As vacancy near the Al2O3/In-terminated InAs(001) interface, IF 1, upper cation-terminated (001) InAs face against Al2O3, depth 2.0 Å in InAs, NN: 4 In by DFT-HSE06 (remark: one site in one model; this method missed its lab check) => isotropic In-115 hyperfine coupling of the atom with the most spin (charge state -2) 3144.6 MHz
F-decorated O vacancy near the Al2O3 interface on the In-terminated InP(001) surface, 0.1 Å into the amorphous Al2O3 from interface 1, the upper cation-terminated (001) face of InP against Al2O3 by DFT-HSE06 (remark: one site in one model; this method missed its lab check) => isotropic In-115 hyperfine coupling of the atom with the most spin (charge state 0) 6522.6 MHz
H interstitial near where pseudomorphic In0.5Ga0.5P meets the (001) face of GaAs, 5.3 Å into In0.5Ga0.5P from interface 1, bonded to 1 P in charge state +1 and to 1 Ga in charge state -1 by DFT-HSE06 (remark: one site in one model; this method missed its lab check) => isotropic In-115 hyperfine coupling of the atom with the most spin (charge state 0) 2648.2 MHz
an As dangling bond (backed by two Ga and one In) with O in place of the As near the interface of Al2O3 on In0.5Ga0.5As(110), 1.0 Å into the In0.5Ga0.5As from interface 2, the lower (110) face of In0.5Ga0.5As against Al2O3 by DFT-HSE06 (remark: one site in one model; the defect moves or rebonds away from this site; this method missed its lab check) => isotropic In-115 hyperfine coupling of the atom with the most spin (charge state -1) 2155.6 MHz